Computed values

CsCl2 (space group I4/mmm) (-1% uniaxial strain along [100]) was studied in r²SCANh, where its calculated E$_g$^dir equals 3.287 eV.

SrCaMgS$_3$ (space group C2/c) (with the lattice vectors of SrCaMgSe$_3$) was studied in evGW@r²SCAN, where its calculated E$_g$^dir equals 4.416 eV.

SnZr$_2$Se$_3$S$_3$ (space group P1) was studied in HISS, where its calculated E$_g$^dir equals 1.551 eV.

ordered Sc$_{0.4}$In$_{0.6}$N (space group Imm2) was studied in TPSSh, where its calculated E$_g$^dir equals 1.554 eV.

GaAl2P3 (space group P3m1) (-1.2% biaxial strain in the (0001) plane) was studied in HSE06, where its calculated E$_g$^dir equals 3.216 eV.

Within HSE06, B4P2AsSb (space group P-4m2) (-1.5% uniaxial strain along [001]) is found to have a calculated E$_g$^dir of 1.438 eV.

Within HSEsol, MgCd2Zn2S5 (space group Imm2) (-0.5% biaxial strain in the (001) plane) is found to have a calculated E$_g$^dir of 2.711 eV, a strain energy of 0.229 meV/atom and an average in-plane normal stress (+ tensile, − compressive) of -0.341 GPa.

Within r2SCAN, Mg$_6$ZnO$_7$ (space group I4/mmm) (biaxially strained by +0.8% in the (110) plane) is found to have a calculated E$_g$^dir of 4.456 eV.